DFT results

We ran LAK with a full core hole on r²SCAN geometries on an O atom (neighbours Zn at 1.92 Å (which has 4 O), Zn at 1.95 Å (4 O), Zn at 1.96 Å (4 O), Zn at 2.01 Å (4 O)) in amorphous InZnO_x (In/Zn = 1/2) (melt-quench model no. 2, without defects, 1 eV smearing, energy calibration from the experimental ZnO peak position) (remark: such values missed their lab check; a learned potential made the glass) and found that its O K-edge absorption threshold (taken at a cross-section of 0.25 Mb) is 532.12 eV, its O K-edge XAS centroid (528–548 eV) is 538.68 eV, its X-ray absorption peak energy Ep (O K edge, 1st of 4 peaks) is 534.4 eV, its energy of the 2nd of 4 maxima in the oxygen K-edge X-ray absorption spectrum is 537.4 eV, its position of the 3rd of 4 oxygen K-edge X-ray absorption peaks is 542.3 eV and its O K-edge XAS peak position (4th of 4 peaks) is 546.5 eV.

When an O atom (neighbours In at 2.14 Å (which has 5 O), In at 2.15 Å (5 O), In at 2.17 Å (7 O), In at 2.18 Å (6 O)) in non-crystalline In–Ga–Zn oxide with [In]:[Ga]:[Zn] = 10:1:1 (quenched sample #6, defects: none, rearranged to lower energy, broadening: 1 eV, energy calibration: measured ZnO peak) is calculated with LAK with a full core hole on r²SCAN geometries (remark: such values missed their lab check; a learned potential made the glass), the O K-edge absorption threshold (taken at a cross-section of 0.25 Mb) is 531.92 eV, the O K-edge XAS centroid (528–548 eV) is 538.36 eV, the X-ray absorption peak energy Ep (O K edge, 1st of 2 peaks) is 533.7 eV and the energy of the 2nd of 2 maxima in the oxygen K-edge X-ray absorption spectrum is 537.6 eV.

We ran r²SCAN with half a core hole on an O atom (of a hydroxyl; neighbours Zn at 1.93 Å (which has 4 O), Zn at 1.97 Å (4 O); H at 0.982 Å; 0.98 Å from the defect) at interstitial H (charge +1; as a hydroxyl; nearest metals Zn at 2.4 Å, Zn at 2.6 Å, Zn at 2.6 Å, Zn at 2.8 Å and Zn at 2.9 Å) in amorphous In-Zn oxide (In:Zn = 1:5) (1 eV broadening, energy scale calibrated to ZnO's measured peak) (remark: such values missed their lab check; a learned potential made the glass; includes a lasting rearrangement of the glass) and found that its O K-edge absorption threshold (taken at a cross-section of 0.25 Mb) is 533.65 eV, its O K-edge XAS centroid (528–548 eV) is 540.04 eV, its X-ray absorption peak energy Ep (O K edge, 1st of 2 peaks) is 537.6 eV and its energy of the 2nd of 2 maxima in the oxygen K-edge X-ray absorption spectrum is 541.1 eV.

We ran r²SCAN with half a core hole on an O atom (neighbours Ga at 1.91 Å (which has 5 O), In at 2.07 Å (5 O), In at 2.15 Å (6 O)) in non-crystalline In–Ga–Zn oxide with [In]:[Ga]:[Zn] = 3:1:1 (melt-quench model no. 5, without defects, 1 eV smearing, energy calibration from the experimental ZnO peak position) (remark: such values missed their lab check; a learned potential made the glass) and found that its O K-edge absorption threshold (taken at a cross-section of 0.25 Mb) is 531.26 eV, its O K-edge XAS centroid (528–548 eV) is 538.66 eV, its X-ray absorption peak energy Ep (O K edge, 1st of 4 peaks) is 533.0 eV, its energy of the 2nd of 4 maxima in the oxygen K-edge X-ray absorption spectrum is 536.9 eV, its position of the 3rd of 4 oxygen K-edge X-ray absorption peaks is 539.3 eV and its O K-edge XAS peak position (4th of 4 peaks) is 542.8 eV.

When an O atom (neighbours Ga at 1.86 Å (which has 4 O), In at 2.10 Å (5 O), Zn at 2.12 Å (4 O), In at 2.53 Å (6 O)) in non-crystalline In–Ga–Zn oxide with [In]:[Ga]:[Zn] = 2:1:1 (melt-quench model no. 6, without defects, 1 eV smearing, energy calibration from the experimental ZnO peak position) is calculated with LAK with a full core hole on r²SCAN geometries (remark: such values missed their lab check; a learned potential made the glass), the O K-edge absorption threshold (taken at a cross-section of 0.25 Mb) is 531.64 eV, the O K-edge XAS centroid (528–548 eV) is 538.63 eV, the X-ray absorption peak energy Ep (O K edge, 1st of 4 peaks) is 533.8 eV, the energy of the 2nd of 4 maxima in the oxygen K-edge X-ray absorption spectrum is 535.8 eV, the position of the 3rd of 4 oxygen K-edge X-ray absorption peaks is 538.5 eV and the O K-edge XAS peak position (4th of 4 peaks) is 543.5 eV.

When an O atom (neighbours Zn at 2.04 Å (which has 4 O), In at 2.11 Å (5 O), In at 2.15 Å (6 O), In at 2.20 Å (5 O)) in a-InGaZnO₄ at a low density of 4.75 g/cm³ (melt-quench model no. 5, without defects, 1 eV smearing, energy calibration from the experimental ZnO peak position) is calculated with LAK with a full core hole on r²SCAN geometries (remark: such values missed their lab check; a learned potential made the glass), the O K-edge absorption threshold (taken at a cross-section of 0.25 Mb) is 531.65 eV, the O K-edge XAS centroid (528–548 eV) is 538.48 eV, the X-ray absorption peak energy Ep (O K edge, 1st of 4 peaks) is 534.3 eV, the energy of the 2nd of 4 maxima in the oxygen K-edge X-ray absorption spectrum is 536.7 eV, the position of the 3rd of 4 oxygen K-edge X-ray absorption peaks is 539.7 eV and the O K-edge XAS peak position (4th of 4 peaks) is 547.0 eV.

We ran r²SCAN with half a core hole on an O atom (neighbours Ga at 1.86 Å (which has 5 O), Ga at 1.89 Å (6 O), Ga at 1.94 Å (5 O)) in amorphous In-Ga oxide (In:Ga = 1:2) (defect-free, quenched sample 2, 1 eV broadening, energy scale calibrated to ZnO's measured peak) (remark: such values missed their lab check; a learned potential made the glass) and found that its O K-edge absorption threshold (taken at a cross-section of 0.25 Mb) is 533.05 eV, its O K-edge XAS centroid (528–548 eV) is 539.38 eV, its X-ray absorption peak energy Ep (O K edge, 1st of 2 peaks) is 534.5 eV and its energy of the 2nd of 2 maxima in the oxygen K-edge X-ray absorption spectrum is 540.9 eV.

We ran r²SCAN with a full core hole on an O atom (neighbours Ga at 1.81 Å (which has 4 O), Ga at 1.84 Å (4 O), In at 2.25 Å (6 O)) in amorphous InGaO_x (In/Ga = 1/5) (melt-quench model no. 8, without defects, 1 eV smearing, energy calibration from the experimental ZnO peak position) (remark: such values missed their lab check; a learned potential made the glass) and found that its O K-edge absorption threshold (taken at a cross-section of 0.25 Mb) is 532.56 eV, its O K-edge XAS centroid (528–548 eV) is 538.66 eV, its X-ray absorption peak energy Ep (O K edge, 1st of 2 peaks) is 534.2 eV and its energy of the 2nd of 2 maxima in the oxygen K-edge X-ray absorption spectrum is 537.2 eV.

We ran LAK with a full core hole on r²SCAN geometries on an O atom (neighbours Zn at 1.96 Å (which has 4 O), Zn at 2.04 Å (4 O), Zn at 2.05 Å (4 O), In at 2.14 Å (5 O); 2.43 Å from the defect) at an O vacancy (charge +2; the missing O was bonded to 1 In and 3 Zn; nearest metals Zn at 1.8 Å, Zn at 2.0 Å, Zn at 2.2 Å, In at 2.4 Å and Ga at 3.5 Å) in non-crystalline In–Ga–Zn oxide with [In]:[Ga]:[Zn] = 1:1:4 (1 eV line broadening, absolute energy scale set by the measured peak of ZnO) (remark: such values missed their lab check; a learned potential made the glass) and found that its O K-edge absorption threshold (taken at a cross-section of 0.25 Mb) is 531.77 eV, its O K-edge XAS centroid (528–548 eV) is 538.44 eV, its X-ray absorption peak energy Ep (O K edge, 1st of 2 peaks) is 534.8 eV and its energy of the 2nd of 2 maxima in the oxygen K-edge X-ray absorption spectrum is 542.7 eV.

When an O atom (neighbours Ga at 1.88 Å (which has 4 O), Zn at 2.00 Å (4 O), Zn at 2.04 Å (4 O), Zn at 2.10 Å (4 O)) in non-crystalline In–Ga–Zn oxide with [In]:[Ga]:[Zn] = 1:3:6 (melt-quench model no. 7, without defects, 1 eV smearing, energy calibration from the experimental ZnO peak position) is calculated with LAK with a full core hole on r²SCAN geometries (remark: such values missed their lab check; a learned potential made the glass), the O K-edge absorption threshold (taken at a cross-section of 0.25 Mb) is 532.44 eV, the O K-edge XAS centroid (528–548 eV) is 538.49 eV and the O K-edge absorption peak energy (single peak) is 536.6 eV.

When an O atom (neighbours Ga at 1.86 Å (which has 4 O), In at 2.16 Å (6 O), In at 2.16 Å (6 O)) in amorphous InGaO_x (In/Ga = 2/1) (quenched sample #1, defects: none, rearranged to lower energy, broadening: 1 eV, energy calibration: measured ZnO peak) is calculated with LAK with a full core hole on r²SCAN geometries (remark: such values missed their lab check; a learned potential made the glass), the O K-edge absorption threshold (taken at a cross-section of 0.25 Mb) is 531.38 eV, the O K-edge XAS centroid (528–548 eV) is 538.79 eV, the X-ray absorption peak energy Ep (O K edge, 1st of 5 peaks) is 533.0 eV, the energy of the 2nd of 5 maxima in the oxygen K-edge X-ray absorption spectrum is 538.0 eV, the position of the 3rd of 5 oxygen K-edge X-ray absorption peaks is 541.0 eV and the O K-edge XAS peak position (4th of 5 peaks) is 543.7 eV.

We ran LAK with a full core hole on r²SCAN geometries on an O atom (neighbours Zn at 2.07 Å (which has 4 O), In at 2.12 Å (4 O), In at 2.17 Å (6 O), In at 2.24 Å (6 O)) in amorphous InZnO_x (In/Zn = 2/1) (melt-quench model no. 1, without defects, 1 eV smearing, energy calibration from the experimental ZnO peak position) (remark: such values missed their lab check; a learned potential made the glass) and found that its O K-edge absorption threshold (taken at a cross-section of 0.25 Mb) is 531.73 eV, its O K-edge XAS centroid (528–548 eV) is 538.21 eV, its X-ray absorption peak energy Ep (O K edge, 1st of 3 peaks) is 534.3 eV, its energy of the 2nd of 3 maxima in the oxygen K-edge X-ray absorption spectrum is 537.8 eV and its position of the 3rd of 3 oxygen K-edge X-ray absorption peaks is 544.4 eV.

When an O atom (neighbours Ga at 1.83 Å (which has 4 O), Ga at 1.87 Å (4 O), Ga at 1.99 Å (5 O)) in amorphous GaZnO_x (Ga/Zn = 5/1) (melt-quench model no. 4, without defects, 1 eV smearing, energy calibration from the experimental ZnO peak position) is calculated with LAK with a full core hole on r²SCAN geometries (remark: such values missed their lab check; a learned potential made the glass), the O K-edge absorption threshold (taken at a cross-section of 0.25 Mb) is 532.58 eV, the O K-edge XAS centroid (528–548 eV) is 538.92 eV, the X-ray absorption peak energy Ep (O K edge, 1st of 5 peaks) is 534.4 eV, the energy of the 2nd of 5 maxima in the oxygen K-edge X-ray absorption spectrum is 536.0 eV, the position of the 3rd of 5 oxygen K-edge X-ray absorption peaks is 539.1 eV and the O K-edge XAS peak position (4th of 5 peaks) is 540.4 eV.

We ran r²SCAN with a full core hole on an O atom (neighbours Ga at 1.86 Å (which has 5 O), Zn at 1.89 Å (5 O), Zn at 1.90 Å (4 O); 3.94 Å from the defect) at an O vacancy (charge +2; the missing O was bonded to 3 In and 1 Zn; nearest metals Zn at 2.0 Å, In at 2.2 Å, In at 2.6 Å, Zn at 2.8 Å and In at 3.2 Å) in non-crystalline In–Ga–Zn oxide with [In]:[Ga]:[Zn] = 2:1:2 (1 eV line broadening, absolute energy scale set by the measured peak of ZnO) (remark: such values missed their lab check; a learned potential made the glass) and found that its O K-edge absorption threshold (taken at a cross-section of 0.25 Mb) is 532.12 eV, its O K-edge XAS centroid (528–548 eV) is 539.03 eV, its X-ray absorption peak energy Ep (O K edge, 1st of 6 peaks) is 534.5 eV, its energy of the 2nd of 6 maxima in the oxygen K-edge X-ray absorption spectrum is 536.5 eV, its position of the 3rd of 6 oxygen K-edge X-ray absorption peaks is 538.9 eV and its O K-edge XAS peak position (4th of 6 peaks) is 541.5 eV.

When an O atom (neighbours Ga at 1.83 Å (which has 4 O), Zn at 1.97 Å (5 O), In at 2.05 Å (5 O); 3.6 Å from the defect) at an O vacancy (charge 0; the missing O was bonded to 2 Ga and 2 Zn; nearest metals Ga at 1.3 Å, Zn at 1.8 Å, Zn at 2.0 Å, Ga at 2.4 Å and Ga at 3.2 Å) in non-crystalline In–Ga–Zn oxide with [In]:[Ga]:[Zn] = 1:2:1 (1 eV line broadening, absolute energy scale set by the measured peak of ZnO) is calculated with r²SCAN with a full core hole (remark: such values missed their lab check; a learned potential made the glass; includes a lasting rearrangement of the glass), the O K-edge absorption threshold (taken at a cross-section of 0.25 Mb) is 532.21 eV, the O K-edge XAS centroid (528–548 eV) is 538.45 eV, the X-ray absorption peak energy Ep (O K edge, 1st of 4 peaks) is 533.7 eV, the energy of the 2nd of 4 maxima in the oxygen K-edge X-ray absorption spectrum is 536.8 eV, the position of the 3rd of 4 oxygen K-edge X-ray absorption peaks is 540.2 eV and the O K-edge XAS peak position (4th of 4 peaks) is 546.2 eV.

We ran LAK with a full core hole on r²SCAN geometries on an O atom (neighbours Zn at 1.89 Å (which has 4 O), In at 2.13 Å (6 O), In at 2.19 Å (6 O), In at 2.23 Å (5 O)) in amorphous InZnO_x (In/Zn = 5/1) (melt-quench model no. 5, without defects, 1 eV smearing, energy calibration from the experimental ZnO peak position) (remark: such values missed their lab check; a learned potential made the glass) and found that its O K-edge absorption threshold (taken at a cross-section of 0.25 Mb) is 531.79 eV, its O K-edge XAS centroid (528–548 eV) is 538.66 eV, its X-ray absorption peak energy Ep (O K edge, 1st of 2 peaks) is 534.2 eV and its energy of the 2nd of 2 maxima in the oxygen K-edge X-ray absorption spectrum is 539.0 eV.

We ran LAK with a full core hole on r²SCAN geometries on an O atom (neighbours Ga at 1.88 Å (which has 5 O), Zn at 1.91 Å (4 O), Zn at 1.98 Å (5 O), Zn at 2.34 Å (5 O)) in amorphous GaZnO_x (Ga/Zn = 1/1) (melt-quench model no. 4, without defects, 1 eV smearing, energy calibration from the experimental ZnO peak position) (remark: such values missed their lab check; a learned potential made the glass) and found that its O K-edge absorption threshold (taken at a cross-section of 0.25 Mb) is 532.23 eV, its O K-edge XAS centroid (528–548 eV) is 538.73 eV, its X-ray absorption peak energy Ep (O K edge, 1st of 2 peaks) is 534.2 eV and its energy of the 2nd of 2 maxima in the oxygen K-edge X-ray absorption spectrum is 537.7 eV.

When an O atom (of a hydroxyl; neighbours Zn at 2.02 Å (which has 4 O), Zn at 2.06 Å (4 O), In at 2.20 Å (5 O); H at 0.990 Å; 0.99 Å from the defect) at interstitial H (charge +1; as a hydroxyl; nearest metals Zn at 2.4 Å, Zn at 2.4 Å, Zn at 2.6 Å, Zn at 2.6 Å and In at 2.6 Å) in amorphous In-Zn oxide (In:Zn = 1:3) (1 eV broadening, energy scale calibrated to ZnO's measured peak) is calculated with r²SCAN with half a core hole (remark: such values missed their lab check; a learned potential made the glass), the O K-edge absorption threshold (taken at a cross-section of 0.25 Mb) is 533.41 eV, the O K-edge XAS centroid (528–548 eV) is 540.13 eV and the O K-edge absorption peak energy (single peak) is 539.8 eV.

When an O atom (neighbours In at 2.12 Å (which has 6 O), In at 2.14 Å (5 O), In at 2.17 Å (6 O), In at 2.29 Å (6 O)) in non-crystalline In–Ga–Zn oxide with [In]:[Ga]:[Zn] = 4:1:1 (melt-quench model no. 5, without defects, 1 eV smearing, energy calibration from the experimental ZnO peak position) is calculated with LAK with a full core hole on r²SCAN geometries (remark: such values missed their lab check; a learned potential made the glass), the O K-edge absorption threshold (taken at a cross-section of 0.25 Mb) is 531.85 eV, the O K-edge XAS centroid (528–548 eV) is 538.23 eV, the X-ray absorption peak energy Ep (O K edge, 1st of 3 peaks) is 533.7 eV, the energy of the 2nd of 3 maxima in the oxygen K-edge X-ray absorption spectrum is 536.3 eV and the position of the 3rd of 3 oxygen K-edge X-ray absorption peaks is 538.8 eV.

We ran r²SCAN with a full core hole on an O atom (neighbours Zn at 1.92 Å (which has 4 O), Zn at 2.02 Å (4 O), In at 2.16 Å (5 O), Zn at 2.16 Å (4 O); 2.25 Å from the defect) at an O vacancy (charge 0; the missing O was bonded to 3 In and 1 Zn; nearest metals In at 1.9 Å, Zn at 2.3 Å, In at 2.4 Å, In at 2.5 Å and Zn at 2.8 Å) in non-crystalline In–Ga–Zn oxide with [In]:[Ga]:[Zn] = 2:1:3 (1 eV line broadening, absolute energy scale set by the measured peak of ZnO) (remark: such values missed their lab check; a learned potential made the glass; it may ionize in a larger cell) and found that its O K-edge absorption threshold (taken at a cross-section of 0.25 Mb) is 531.66 eV, its O K-edge XAS centroid (528–548 eV) is 538.34 eV, its X-ray absorption peak energy Ep (O K edge, 1st of 3 peaks) is 533.4 eV, its energy of the 2nd of 3 maxima in the oxygen K-edge X-ray absorption spectrum is 535.0 eV and its position of the 3rd of 3 oxygen K-edge X-ray absorption peaks is 537.3 eV.

We ran r²SCAN with half a core hole on an O atom (of a hydroxyl; neighbours Ga at 1.94 Å (which has 5 O), Ga at 1.95 Å (5 O); H at 0.969 Å; 0.97 Å from the defect) at interstitial H (charge +1; as a hydroxyl; nearest metals Ga at 2.5 Å, Ga at 2.6 Å, Ga at 2.6 Å, Ga at 3.1 Å and Ga at 3.2 Å) in non-crystalline In–Ga–Zn oxide with [In]:[Ga]:[Zn] = 1:4:1 (1 eV line broadening, absolute energy scale set by the measured peak of ZnO) (remark: such values missed their lab check; a learned potential made the glass) and found that its O K-edge absorption threshold (taken at a cross-section of 0.25 Mb) is 533.74 eV, its O K-edge XAS centroid (528–548 eV) is 540.77 eV, its X-ray absorption peak energy Ep (O K edge, 1st of 3 peaks) is 537.2 eV, its energy of the 2nd of 3 maxima in the oxygen K-edge X-ray absorption spectrum is 542.1 eV and its position of the 3rd of 3 oxygen K-edge X-ray absorption peaks is 543.9 eV.

We ran LAK with a full core hole on r²SCAN geometries on an O atom (neighbours Ga at 1.83 Å (which has 4 O), Zn at 1.89 Å (3 O), Zn at 2.06 Å (4 O); 3.32 Å from the defect) at an O vacancy (charge 0; the missing O was bonded to 2 Ga and 1 Zn; nearest metals Ga at 1.2 Å, Ga at 1.5 Å, Zn at 2.7 Å, Ga at 3.5 Å and Zn at 3.6 Å) in amorphous GaZnO_x (Ga/Zn = 2/1) (1 eV line broadening, absolute energy scale set by the measured peak of ZnO) (remark: such values missed their lab check; a learned potential made the glass; includes a lasting rearrangement of the glass) and found that its O K-edge absorption threshold (taken at a cross-section of 0.25 Mb) is 532.00 eV, its O K-edge XAS centroid (528–548 eV) is 538.47 eV, its X-ray absorption peak energy Ep (O K edge, 1st of 3 peaks) is 533.4 eV, its energy of the 2nd of 3 maxima in the oxygen K-edge X-ray absorption spectrum is 537.9 eV and its position of the 3rd of 3 oxygen K-edge X-ray absorption peaks is 542.8 eV.

We ran r²SCAN with a full core hole on an O atom (neighbours In at 2.06 Å (which has 6 O), In at 2.08 Å (5 O), In at 2.14 Å (6 O); 3.62 Å from the defect) at an O vacancy (charge 0; the missing O was bonded to 4 Zn; nearest metals Zn at 1.5 Å, Zn at 1.6 Å, Zn at 1.7 Å, Zn at 2.9 Å and Zn at 3.2 Å) in amorphous In-Ga-Zn oxide (In:Ga:Zn = 5:1:6) (1 eV broadening, energy scale calibrated to ZnO's measured peak) (remark: such values missed their lab check; a learned potential made the glass) and found that its O K-edge absorption threshold (taken at a cross-section of 0.25 Mb) is 531.39 eV, its O K-edge XAS centroid (528–548 eV) is 538.36 eV, its X-ray absorption peak energy Ep (O K edge, 1st of 2 peaks) is 533.1 eV and its energy of the 2nd of 2 maxima in the oxygen K-edge X-ray absorption spectrum is 537.6 eV.

We ran r²SCAN with half a core hole on an O atom (neighbours Zn at 1.91 Å (which has 4 O), In at 2.04 Å (5 O), In at 2.11 Å (5 O)) in non-crystalline In–Ga–Zn oxide with [In]:[Ga]:[Zn] = 3:1:2 (melt-quench model no. 5, without defects, 1 eV smearing, energy calibration from the experimental ZnO peak position) (remark: such values missed their lab check; a learned potential made the glass) and found that its O K-edge absorption threshold (taken at a cross-section of 0.25 Mb) is 531.30 eV, its O K-edge XAS centroid (528–548 eV) is 538.74 eV, its X-ray absorption peak energy Ep (O K edge, 1st of 3 peaks) is 533.6 eV, its energy of the 2nd of 3 maxima in the oxygen K-edge X-ray absorption spectrum is 537.4 eV and its position of the 3rd of 3 oxygen K-edge X-ray absorption peaks is 542.8 eV.

We ran r²SCAN with a full core hole on an O atom (neighbours Zn at 1.95 Å (which has 4 O), Zn at 1.98 Å (3 O), Ga at 2.00 Å (4 O), Zn at 2.10 Å (4 O); 2.28 Å from the defect) at an O vacancy (charge 0; the missing O was bonded to 2 Ga and 2 Zn; nearest metals Ga at 1.5 Å, Zn at 1.5 Å, Ga at 1.9 Å, Zn at 2.9 Å and Ga at 3.5 Å) in amorphous Ga-Zn oxide (Ga:Zn = 1:2) (1 eV broadening, energy scale calibrated to ZnO's measured peak) (remark: such values missed their lab check; a learned potential made the glass) and found that its O K-edge absorption threshold (taken at a cross-section of 0.25 Mb) is 531.26 eV, its O K-edge XAS centroid (528–548 eV) is 538.60 eV, its X-ray absorption peak energy Ep (O K edge, 1st of 4 peaks) is 533.5 eV, its energy of the 2nd of 4 maxima in the oxygen K-edge X-ray absorption spectrum is 536.7 eV, its position of the 3rd of 4 oxygen K-edge X-ray absorption peaks is 539.5 eV and its O K-edge XAS peak position (4th of 4 peaks) is 542.9 eV.

We ran LAK with a full core hole on r²SCAN geometries on an O atom (neighbours Zn at 1.92 Å (which has 4 O), Zn at 1.92 Å (3 O), Zn at 1.99 Å (4 O), Zn at 2.08 Å (4 O)) in amorphous Ga-Zn oxide (Ga:Zn = 1:5) (defect-free, quenched sample 5, 1 eV broadening, energy scale calibrated to ZnO's measured peak) (remark: such values missed their lab check; a learned potential made the glass) and found that its O K-edge absorption threshold (taken at a cross-section of 0.25 Mb) is 532.00 eV, its O K-edge XAS centroid (528–548 eV) is 538.50 eV, its X-ray absorption peak energy Ep (O K edge, 1st of 2 peaks) is 537.3 eV and its energy of the 2nd of 2 maxima in the oxygen K-edge X-ray absorption spectrum is 542.5 eV.

We ran r²SCAN with a full core hole on an O atom (of a hydroxyl; neighbours Zn at 1.98 Å (which has 4 O), In at 2.17 Å (5 O), In at 2.58 Å (5 O); H at 0.982 Å; 0.98 Å from the defect) at interstitial H (charge +1; as a hydroxyl; nearest metals Zn at 2.5 Å, In at 2.6 Å, In at 2.9 Å, In at 3.1 Å and Ga at 3.2 Å) in non-crystalline In–Ga–Zn oxide with [In]:[Ga]:[Zn] = 4:2:3 (1 eV line broadening, absolute energy scale set by the measured peak of ZnO) (remark: such values missed their lab check; a learned potential made the glass) and found that its O K-edge absorption threshold (taken at a cross-section of 0.25 Mb) is 533.31 eV, its O K-edge XAS centroid (528–548 eV) is 539.18 eV, its X-ray absorption peak energy Ep (O K edge, 1st of 2 peaks) is 534.9 eV and its energy of the 2nd of 2 maxima in the oxygen K-edge X-ray absorption spectrum is 537.9 eV.

We ran r²SCAN with a full core hole on a hydroxyl's O at interstitial H (charge +1) in amorphous-phase Ga₂O₃ (remark: such values missed their lab check; a learned potential made the glass; some sites include a lasting rearrangement of the glass) and found that its mean O K-edge absorption onset over 31 sites (cross-section threshold 0.25 Mb, 1 eV broadening, calibrated to the measured ZnO peak) is 534.15 eV, its O K-edge onset (σ = 0.25 Mb, 1 eV broadening, calibrated to expt. ZnO peak, min. of 31 sites) is 533.24 eV, its 31-site maximum of the O K-shell photoabsorption threshold Eth (0.25 Mb crossing, 1 eV smearing, calibrated to the experimental ZnO peak position) is 534.66 eV, its 1σ scatter of the O K-edge XAS onset over 31 sites is 0.33 eV, its ⟨E_onset⟩ of the O K edge (mean of 26 sites coordinated to 2 Ga, σ_abs = 0.25 Mb, broadening 1 eV, aligned to exp. ZnO peak) is 534.12 eV and its ⟨E_onset⟩ of the O K edge (mean of 5 sites coordinated to 3 Ga, σ_abs = 0.25 Mb, broadening 1 eV, aligned to exp. ZnO peak) is 534.33 eV.

When an O atom (neighbours Ga at 1.87 Å (which has 4 O), Ga at 1.92 Å (5 O), Ga at 2.01 Å (5 O)) in amorphous InGaO_x (In/Ga = 1/1) (melt-quench model no. 7, without defects, 1 eV smearing, energy calibration from the experimental ZnO peak position) is calculated with r²SCAN with half a core hole (remark: such values missed their lab check; a learned potential made the glass), the O K-edge absorption threshold (taken at a cross-section of 0.25 Mb) is 533.07 eV, the O K-edge XAS centroid (528–548 eV) is 539.10 eV, the X-ray absorption peak energy Ep (O K edge, 1st of 3 peaks) is 536.2 eV, the energy of the 2nd of 3 maxima in the oxygen K-edge X-ray absorption spectrum is 538.1 eV and the position of the 3rd of 3 oxygen K-edge X-ray absorption peaks is 539.6 eV.

When an O atom (neighbours Zn at 1.91 Å (which has 4 O), In at 2.16 Å (5 O), In at 2.24 Å (6 O), In at 2.33 Å (6 O)) in non-crystalline In–Ga–Zn oxide with [In]:[Ga]:[Zn] = 3:2:1 (melt-quench model no. 2, without defects, 1 eV smearing, energy calibration from the experimental ZnO peak position) is calculated with r²SCAN with a full core hole (remark: such values missed their lab check; a learned potential made the glass), the O K-edge absorption threshold (taken at a cross-section of 0.25 Mb) is 532.01 eV, the O K-edge XAS centroid (528–548 eV) is 538.30 eV, the X-ray absorption peak energy Ep (O K edge, 1st of 3 peaks) is 533.7 eV, the energy of the 2nd of 3 maxima in the oxygen K-edge X-ray absorption spectrum is 538.3 eV and the position of the 3rd of 3 oxygen K-edge X-ray absorption peaks is 546.5 eV.

When a random O atom in non-crystalline In–Ga–Zn oxide with [In]:[Ga]:[Zn] = 2:2:1 (no defects introduced) is calculated with r²SCAN with half a core hole (remark: such values missed their lab check; a learned potential made the glass), the mean O K-edge absorption onset over 64 sites (cross-section threshold 0.25 Mb, 1 eV broadening, calibrated to the measured ZnO peak) is 531.93 eV, the O K-edge onset (σ = 0.25 Mb, 1 eV broadening, calibrated to expt. ZnO peak, min. of 64 sites) is 530.79 eV, the 64-site maximum of the O K-shell photoabsorption threshold Eth (0.25 Mb crossing, 1 eV smearing, calibrated to the experimental ZnO peak position) is 533.44 eV, the 1σ scatter of the O K-edge XAS onset over 64 sites is 0.50 eV, the photon energy at which the O K-edge cross-section first reaches 0.25 Mb, averaged over the 11 sites bonded to 2 In and 1 Ga (1 eV broadening, calibrated to the measured ZnO peak) is 531.60 eV and the O K-edge onset for O bonded to 2 In + 1 Ga + 1 Zn (σ = 0.25 Mb, 1 eV broadening, calibrated to expt. ZnO peak, avg. of 5 sites) is 532.13 eV.

We ran r²SCAN with half a core hole on an O atom (neighbours Ga at 1.87 Å (which has 4 O), Zn at 1.90 Å (3 O), Zn at 2.00 Å (4 O), Zn at 2.38 Å (4 O)) in non-crystalline In–Ga–Zn oxide with [In]:[Ga]:[Zn] = 1:1:2 (melt-quench model no. 5, without defects, 1 eV smearing, energy calibration from the experimental ZnO peak position) (remark: such values missed their lab check; a learned potential made the glass) and found that its O K-edge absorption threshold (taken at a cross-section of 0.25 Mb) is 532.76 eV, its O K-edge XAS centroid (528–548 eV) is 538.77 eV, its X-ray absorption peak energy Ep (O K edge, 1st of 2 peaks) is 536.7 eV and its energy of the 2nd of 2 maxima in the oxygen K-edge X-ray absorption spectrum is 545.8 eV.